Computed values

When S-covered Au(100) at a coverage of 5.9 S atoms/nm², starting from the clean surface (cell area 1.34 nm²) is calculated with r²SCAN+rVV10 (remark: a rebuilt layer, which a real surface needn't reach; from a provisional projection), the ⟨ICOHP⟩ of intact Au–Au back bonds, before modification, surface Au sites taking up 1 added S is -0.69 eV and the mean ICOHP of the intact Au–Au back bonds after modification, for surface Au bonded to 1 added S is -0.64 eV.